First-principles data

rev-vdW-DF2 run on BaNiPdP4 in I-4m2, -1.5% uniaxial strain along [100], other dimensions held finished: density of states N(E) averaged over approximately EF ± 0.2 eV = 0.359 states/eV per atom
GGA-PBEsol run on Ag1 In2 Ni1 in P3m1, trigonal, pressurized to 8 GPa (remark: doubtful: the k-mesh, or the interpolation on it, may be too coarse) finished: density of states N(E) averaged over approximately EF ± 0.2 eV = 0.473 states/eV per atom, average vF = 5.936 10⁵ m/s
r2SCAN-L run on SnHfS3Te in P3m1, on the lattice of SnPtS3Te finished: density of states N(E) averaged over approximately EF ± 0.2 eV = 0.249 states/eV per atom
WC run on Co2 Si2 Ta1 in I4/mmm, tetragonal (remark: doubtful: the average over energy may be far from the value at the Fermi level itself, and can even change the other way) finished: density of states N(E) averaged over approximately EF ± 0.2 eV = 0.471 states/eV per atom